| Formula | Symmetry | System | measured | Method | Remark | Result |
|---|---|---|---|---|---|---|
| rhombohedral In2O3 | - | (0001) biaxial strain, ε = +1.2% | - | LAK | - | hole conductivity effective mass (directional harmonic mean) 2.921 m₀; strain energy 3.163 meV atom⁻¹; average in-plane stress (tensile positive) 3.674 GPa |
| MgCd5Se3Te3 | P3m1 | - | - | PBE+D3(BJ) | doubtful: the cell isn't fully relaxed | hole conductivity effective mass (directional harmonic mean) 0.182 m₀ |
| Pb2ScTaS6 | C2/m | - | - | PBE | doubtful | hole conductivity effective mass (directional harmonic mean) 0.491 m₀ |
| Al2PAs | R3m | - | - | WC | - | hole conductivity effective mass (directional harmonic mean) 0.277 m₀ |
| hexagonal GaP | - | [11-20] axis strained by +2.4%, remaining dimensions unchanged | unstrained GaP (F-43m): hole mass 0.5 m_e (298 K) | PBE | - | hole conductivity effective mass (directional harmonic mean) 0.215 m₀; strain energy 5.341 meV atom⁻¹; σ (uniaxial, tension positive) 3.355 GPa |
| W4S5Te3 | Pm | at 4 GPa | - | LDA | - | hole conductivity effective mass (directional harmonic mean) 1.135 m₀ |
| In2AlPAs2 | I-4m2 | - | - | LDA | - | hole conductivity effective mass (directional harmonic mean) 0.109 m₀; modulus of rigidity (Hill average) 34.50 GPa; Young's modulus (Voigt–Reuss–Hill average) 88.52 GPa; stiffness matrix element C11 121.7 GPa; stiffness matrix element C12 30.29 GPa |
| Li4Ti2SnSiO10 | P-4m2 | - | - | r2SCAN | - | hole conductivity effective mass (directional harmonic mean) 1.614 m₀ |
| geikielite (MgTiO3) | R-3 | under uniaxial strain of -1% in the [11-20] direction | - | PBE | doubtful | hole conductivity effective mass (directional harmonic mean) 2.411 m₀ |
| Rb2SBr3I3 | R3m | under +4.5% shear between [0001] and [1-100] | - | GLLB-SC | doubtful | hole conductivity effective mass (directional harmonic mean) 0.897 m₀ |
| RbAu3Se2 | P-3m1 | - | - | PBEsol | - | hole conductivity effective mass (directional harmonic mean) 0.359 m₀ |
| SiO2 | I4/mcm | - | - | rev-vdW-DF2 | - | hole conductivity effective mass (directional harmonic mean) 2.659 m₀ |
| RbBSe3 | P21/c | +0.8% biaxial strain in the (100) plane | - | r²SCAN+D3(BJ) | - | hole conductivity effective mass (directional harmonic mean) 1.264 m₀ |
| HfZrGe2O8 | C222 | - | - | PBE | doubtful | hole conductivity effective mass (directional harmonic mean) 4.707 m₀ |
| ScGaAl2N4 | Pm | (001) biaxial strain, ε = +0.8% | - | PBE | - | hole conductivity effective mass (directional harmonic mean) 3.549 m₀; strain energy 1.335 meV atom⁻¹; average in-plane stress (tensile positive) 2.348 GPa |
| CdZn5STe5 | P3m1 | - | - | PBEsol | doubtful: the gap is so narrow that the bands may be inverted | hole conductivity effective mass (directional harmonic mean) 0.232 m₀ |
| MgGa2H8 | P-3m1 | - | - | LDA | - | hole conductivity effective mass (directional harmonic mean) 0.896 m₀ |
| Al6PAs4Sb | R3 | - | - | PBE | - | hole conductivity effective mass (directional harmonic mean) 0.317 m₀ |
| Al3SbAs2 | P3m1 | (0001) biaxial strain, ε = -3% | - | PBEsol+D3 | doubtful: the gap is so narrow that the bands may be inverted | hole conductivity effective mass (directional harmonic mean) 0.243 m₀ |
| O3-NaCoO2 | - | external pressure of 5 GPa | - | revPBE | - | hole conductivity effective mass (directional harmonic mean) 3.755 m₀ |
| Sr2HfGeO6 | Fm-3m | - | - | r2SCAN | doubtful | hole conductivity effective mass (directional harmonic mean) 1.160 m₀ |
| YInGa2O6 | R3 | - | - | PBE | - | hole conductivity effective mass (directional harmonic mean) 2.005 m₀ |
| Mg6SnZnSe8 | C2/m | (001) biaxial strain, ε = -3% | - | PBE | doubtful: the gap is so narrow that the bands may be inverted | hole conductivity effective mass (directional harmonic mean) 0.534 m₀ |
| LuScO2Cl2 | P4mm | - | - | LDA | doubtful | hole conductivity effective mass (directional harmonic mean) 0.977 m₀ |